{"compound": "an isolated pair of neutral Tc and Au atoms", "system": "lowest electronic state found, head-on collision, by centre-of-mass energy", "method": "scalar-relativistic LDA", "remark": "not checked against measurements", "r_min(E = 1000 eV) [Å]": 0.734, "r_min(E = 3000 eV) [Å]": 0.538}
{"compound": "gaseous ZnMe(NEtMe)", "system": "name: (ethylmethylamido)(methyl)zinc", "method": "binary-encounter-Bethe (BEB) theory on Hartree-Fock orbitals with an ωB97M-V threshold", "remark": "not checked against measurements", "maximum total electron-impact ionization cross section [Å²]": 16.4, "electron energy at the ionization cross section maximum [eV]": 77}
{"compound": "Mo(110)-(2×1)-O (θ = 1/2, 3-fold hollow sites)", "system": "C atom (bonded to H and 2 C; one of 2 alike) of intact adsorbed (benzene)(1,3-cyclohexadiene)ruthenium, θ = 0.89 nm⁻²", "method": "RPBE ΔSCF on r2SCAN+rVV10 geometries", "remark": "its lab check passed, but had no case like this; partly dissociated, with a bond stretched by over 18%; at best metastable, as a reacted form is lower", "BE(C 1s) relative to the Fermi edge with single-line experimental calibration [eV]": 283.81}
{"compound": "Ni substituting for W at the Σ7 (321)[-111] symmetric tilt grain boundary in bcc W", "system": "uniaxial tensile strain along the GB normal at 0 K with fixed transverse dimensions, one nickel atom per 0.38 nm² of GB, bicrystal of 60 sites, 5.5 Å wide at its narrowest, 13 Å between GBs", "method": "r2SCAN meta-GGA", "remark": "not checked against measurements; usually a few % past an instability", "theoretical tensile strength (peak normal stress) [GPa]": 32.6}
{"compound": "CuAl2 (copper dialuminide)", "space_group": "I4/mcm", "system": "suspended (110)-oriented film, 1.84 nm in thickness,, [1-1-1] transport at 300 K, 17-atomic-layer slab with two Al-terminated surfaces, each cleaved 1.35 Å above the underlying Al layer, top side carrying an ordered N adlayer of 4.9 × 10¹⁴ atoms/cm²", "method": "r2SCAN meta-GGA", "remark": "not checked against measurements", "width-normalized ballistic conductance [G₀/nm]": 12.4, "ballistic conductance per unit cross-sectional area [×10¹⁵ S/m²]": 0.525, "ballistic G/A as a fraction of the bulk value": 0.550, "ratio of electrical conductivity to that of the bulk for a common constant relaxation time": 0.344, "ballistic conductance normalised by that of the bare film for the same transport direction": 0.697}
{"compound": "an extra Ca atom in organosilicate glass (SiCOH) with CH2 as a quarter of its bridges", "system": "charge 0, mean over cells' lowest sites", "method": "r2SCAN meta-GGA", "remark": "this method missed its lab check; the glass is a bond-switching model", "d_min(Ca–X), X = any neighbouring atom [Å]": 2.17}
{"compound": "amorphous phase of In-Ga-Zn-O with 2:3:1 cation stoichiometry", "system": "O atom (bonded to 1 In and 2 Ga at 1.82 to 2.18 Å), quenched, defect-free, sample ID 1", "method": "HSE06 on r2SCAN geometries", "remark": "such values missed their lab check; a learned potential made the glass", "¹⁷O NMR quadrupolar coupling parameter C_Q [MHz]": 4.85}
{"compound": "amorphous SiO2 with 4.1 OH/nm²", "system": "reaction C4H7O2* + H* → C3H8 + CO2* at a full inhibitor layer of butanoic acid (bound by nPrCOOH + OH* → C4H7O2* + H2O; 3.4 per nm²), in-plane cell area 1.45 nm²", "method": "transition-state theory on HSE06-D3(BJ)//r2SCAN+rVV10", "remark": "r2SCAN+rVV10 missed its lab check on layers' densities and losses; a higher saddle may lie on the way; one patch of a glass that a learned potential made; the loss may only thin the layer; the slab has a lower form; with estimated vibrations", "log10(r_net / s⁻¹) per site at 150 °C, competing reactions neglected": -31.9, "log10(r_net / s⁻¹) per site at 250 °C, competing reactions neglected": -23.2, "log10(r_net / s⁻¹) per site at 350 °C, competing reactions neglected": -17.3, "log10(r_net / s⁻¹) per site at 450 °C, competing reactions neglected": -13.0}
{"compound": "the gas-phase dissociation GeHCl2 → GeCl2 + H", "method": "ωB97M-V//ωB97X-D3(BJ)", "remark": "not checked against measurements", "bond dissociation energy D_0 [eV]": 1.23}
{"compound": "GaN (gallium nitride)", "system": "nitrogen–gallium divacancy (VN–VGa), M_tot = 2 μ_B at q = +2, M_tot = 1 μ_B at q = +1", "method": "HSE06 hybrid DFT", "remark": "such energies were too low in their lab check", "classical (Franck-Condon) emission energy for radiative electron capture at charge +2 [eV]": 1.86, "vertical photoionization energy for electron emission from charge state +1 [eV]": 2.92, "photon energy of vertical emission on hole capture at charge +1, if radiative [eV]": 0.29, "vertical valence-band-to-defect transition energy, initial charge +2 [eV]": 1.36}
{"compound": "clean ruthenium (0001) surface", "system": "bis(ethylbenzene)molybdenum adsorbed, in-plane cell area 1.01 nm²", "method": "r2SCAN+rVV10", "remark": "crowded by its periodic images; the adsorbed molecule has a nearly broken bond", "change in surface dipole moment per simulation cell upon adsorption (positive when its positive end faces outward) [e Å]": 0.97, "Φ(with adsorbate) − Φ(without adsorbate) [eV]": -1.78, "zero-point vibrational energy correction to E_ads [eV]": -0.24, "adsorption entropy ΔS_ads at 250 °C and 1 bar, harmonic approximation [J/(mol K)]": -204}
{"compound": "a-In-Ga-O (In:Ga = 3:1) containing an O_i defect", "system": "site with a peroxide configuration at q = 0, O–Ga and O–In bonds of 1.96 and 2.20 Å on one O and 1.88 and 2.56 Å on the other, respectively, EF at the CBM, referenced to ½O2", "method": "HSE06 (relaxed in HSE06)", "remark": "a learned potential made the glass; not checked against measurements, and a related check on crystals missed; one site in one model", "formation energy of the defect in the 0 charge state [eV]": 0.89, "formation energy of the defect in the -1 charge state [eV]": 0.59, "formation energy of the defect in the -2 charge state [eV]": -0.51}